Calculations on wurtzite MnSe with PBEsol+SOC (remark: not the ground state) yield a highest spin magnetic moment among all atomic sites of 4.385 μ_B and a magnitude of the largest atomic orbital magnetic moment of 0.009 μ_B.
With hybrid DFT (HSE06), we obtain for spinel CuCr$_2$Te$_4$ (tetrahedral spin order) a highest spin magnetic moment among all atomic sites of 3.160 μ_B. Experimentally, CuCr2Te4 (spinel, Fd-3m) has an ordered moment of 3.1118 μB (for Cr, 4.2 K, B site).
With r2SCAN+rVV10, we obtain for OsS$_2$I$_{12}$ in C2/m, monoclinic a highest spin magnetic moment among all atomic sites of 1.353 μ_B.
Calculations on SrCrO$_2$ in P4/mmm, tetragonal with vdW-DF2 yield a highest spin magnetic moment among all atomic sites of 3.113 μ_B.